Compound  Symmetry  System  Theory  Remark  E_vac − E_F [eV]
CrIr(101)  P4/mmm  6.4 Å thick film  PBEsol+SOC  doubtful  5.2
AuAl(100)  I4/mcm  13.1 Å thick film  r2SCAN+SOC  -  4.2
monoclinic V6C5(110)  C2/m  12.5 Å thick film  r²SCAN  -  3.4
CaCu4Zn4  -  thin film exposing the (101) face, ~11 Å thick, indexed on the ordered crystal's axes, outermost Cu replaced by Au  PBEsol  -  4.4
AgCu3In  P-1  (001) surface, 18.2 Å film  PBEsol  -  4.4
Nb8Pd  -  thin film exposing the (001) face, thickness ≈ 14 Å, indexed as {110} in the underlying cubic cell  MS-B86bl  -  4.4
BaY3Ru(001)  Pmma  19.9 Å thick film  HISS  -  2.7
Pd2Se3(010)  Pbcn  9.8 Å thick film  HSE06  -  5.6
B5P2AsSb2(11-20)  R3m  5.2 Å thick film  MS0  -  5.4
Ba3Cu2O5  Immm  (010) surface, 8.1 Å film  WC  -  3.0
Rh3Pt(0001)  P63/mmc  8.8 Å thick film  LDA  -  5.8
Fe2Co3Ni2  -  (100) film, about 8 Å thick (on the ordered crystal's own axes), with Ru for the outermost Fe  HSEsol  -  4.2
InGaO2  R-3m  (10-10) surface, 3.5 Å film  HISS  doubtful  5.5
Au3Sn2Sb(001)  C2/c  9.5 Å thick film  r²SCAN  -  4.3
Ir4Rh4Ni  -  thin film exposing the (110) face, ~11 Å thick, indexed on the ordered crystal's axes, outermost Ir replaced by Pd  HSE06  -  5.1
Ta4Nb(001)  I4/m  6.6 Å thick film  r2SCAN+SOC  -  3.8
NbMoN(11-20)  P3m1  6.2 Å thick film  WC  -  3.4
CaYCu2Ga4(110)  Amm2  5.3 Å thick film  PBEsol  -  3.9
AuAsTe(100)  P-1  11.8 Å thick film  HSE06  -  4.9
Ti6CuTe2  -  thin film exposing the (10-10) face, ~12 Å thick, indexed on the ordered crystal's axes, outermost Ti replaced by Hf  r²SCAN  doubtful  3.6
La4Te3S(11-20)  R-3m  8.7 Å thick film  r2SCAN+rVV10  -  2.7
AgSn4Se5  I4/m  (110) surface, 19.6 Å film  r2SCAN+SOC  -  4.7
MgNiP  P4/nmm  (100) surface, 9.4 Å film  LDA  -  4.4
VCr(110)  Imma  9.4 Å thick film  vdW-DF-cx  -  4.1
Sc5Si3(101)  I4/mcm  11.9 Å thick film  r2SCAN+rVV10  -  3.5
PtAuAg2(11-20)  P-6m2  7.0 Å thick film  LDA  -  4.7
La3Co(100)  Pnma  10.4 Å thick film  r2SCAN+SOC  -  3.0
HfMoSn2Se8  C2/m  2D sheet, 2 monolayers  HSE06  not the ground state  6.2
Nb8V2Mo  -  thin film exposing the (100) face, thickness: approx. 8 Å, indexing: ordered cell  PBEsol  -  4.1
Ti6CN2(001)  P42/mnm  4.6 Å thick film  r²SCAN  -  3.2
YTi2Al4  I4/mmm  (100) surface, 6.8 Å film  BLYP  -  4.0
Sr2NbO4(100)  I4/mmm  10.0 Å thick film  PBEsol  -  1.8